Simulation summary

Crystal & Case & Functional & Remark & z − z(top heavy atom of the adsorbate-free surface) [Å] \\
\hline
(0001) face of ruthenium with 25% of its hcp hollows filled by oxygen in a 2×2 superstructure & F atom (in C4F5; bonded to C; F-C 1.31 Å) of reacted hexafluorobutadiene (split into F (on Ru) and C4F5 (on O and Ru)), coverage 0.99 per nm² & r²SCAN+rVV10 & other products may be lower & 2.7 \\
clean (100) surface of silicon with p(2×2) ordering of buckled dimers & Cl atom (bonded to Si; Cl-Si 2.26 Å) of intact adsorbed Si2Cl6, coverage 0.85 per nm² & r²SCAN+rVV10 & at best metastable, as a reacted form is lower & 1.0 \\
pristine monoclinic HfO2(-111) & O atom (bonded to C, and to Hf of the surface; O-C 1.27 Å, O-surface Hf 2.19 Å) of intact adsorbed Mo(CO)6, coverage 0.76 per nm² & r²SCAN+rVV10 & - & 1.3 \\
bare CoSi2(111), ending in a Si-Co-Si trilayer & O atom (in C4CoO4; bonded to C; O-C 1.18 Å) of reacted Co2(CO)8 (split into 2 × C4CoO4 (on Co and Si)), coverage 0.91 per nm² & r²SCAN+rVV10 & other products may be lower & 2.3 \\
Ir(111) slab with a p(2×2) array of O adatoms in threefold fcc positions (¼ monolayer) & O atom (bonded to C; O-C 1.17 Å) of intact adsorbed CoCp(CO)2, coverage 0.98 per nm² & r²SCAN+rVV10 & partly dissociated, with a bond stretched by over 18%; at best metastable, as a reacted form is lower; a bond of the surface opens & 1.7 \\
O-terminated TiN(111) (1 ML of O on the sites of the next N layer, with H on one third of the O atoms) & F atom (in C4HF5, which has no bond to the surface; bonded to C; F-C 1.32 Å; one of 4 alike) of reacted hexafluorobutadiene (split into C4HF5 (with H from the slab, with no bond to the surface) and HF (with H from the slab, with no bond to the surface)), coverage 1.08 per nm² & r²SCAN+rVV10 & an idealized termination; other products may be lower & 2.4 \\
bare C54-TiSi2(001) & O atom (bonded to C; O-C 1.14 Å) of intact adsorbed W(CO)6, coverage 0.64 per nm² & r²SCAN+rVV10 & the thin slab distorts; the surface is metastable, as it has a lower form; at best metastable, as a reacted form is lower & 4.1 \\
clean (0001) surface of β-Si3N4 & Cl atom (bonded to Si, and to Si of the surface; Cl-Si 2.28 Å, Cl-surface Si 2.28 Å) of intact adsorbed SiCl4, coverage 0.67 per nm² & r²SCAN+rVV10 & the surface is metastable, as it has a lower form; at best metastable, as a reacted form is lower & 1.5 \\
(101) surface of α-cristobalite SiO2 with a single-silanol density of 4.9 nm⁻² & C atom (in C5MoO5; bonded to O and Mo; C-O 1.15 Å, C-Mo 2.04 Å; one of 4 alike) of the adsorbed product of the step Mo(CO)6 → Mo(CO)5* + CO, coverage 0.61 per nm² & r²SCAN+rVV10 & the product may have lower forms & 1.1 \\
bare, unpassivated amorphous InGaZnO4 & Cl atom (bonded to Si; Cl-Si 2.08 Å) of intact adsorbed SiCl4, coverage 0.86 per nm² & r²SCAN+rVV10 & one small patch, and a learned potential made the glass; at best metastable, as a reacted form is lower & 1.9 \\
clean α-Al2O3(0001) & C atom (bonded to N and 2 C; C-N 1.35 Å, C-C 1.40 to 1.41 Å) of intact adsorbed benzotriazole, coverage 0.73 per nm² & r²SCAN+rVV10 & - & 3.5 \\